Calculated properties

## In3Al4AsSb6 [R3m]
WC results
remark: doubtful: it includes the strain energy of another functional's geometry
formation energy: -0.1 eV/atom

## SrY2H8 [P4/mmm]
SevenNet-l3i5 (machine-learned potential) results
formation energy: -0.4 eV/atom

## LaFeIrSn2 [I-4m2, tetragonal]
DFT (PBEsol) results
remark: not the ground state
formation energy: -0.3 eV/atom

## GdCr4C4 [I4/m, tetragonal]
DFT (PBEsol) results
formation energy: -0.3 eV/atom

## TaCu [Pm-3m, cubic]
DFT (PBEsol) results
formation energy: 0.2 eV/atom

## Ti2Al3Ir3 [R-3m, rhombohedral]
AM05 results
remark: doubtful: it includes the strain energy of another functional's geometry
formation energy: -0.7 eV/atom

## C12H10I2CdN2O4 [P-1]
DFT (PBEsol) results
remark: doubtful: it includes the strain energy of another functional's geometry
formation energy: -0.4 eV/atom

## RbH2I [Pmmn, orthorhombic]
PET-MAD-S 1.6+D3(BJ) (machine-learned potential) results
formation energy: -0.9 eV/atom